{"formula": "Fr₂Cs₂CuBr₃", "sg": "Cmmm, #65", "xc": "LDA", "remark": "doubtful: it includes the strain energy of another functional's geometry", "mixing enthalpy with respect to Cmmm Fr₄CuBr₃ and Cmmm Cs₄CuBr₃ [meV atom⁻¹]": -0.914}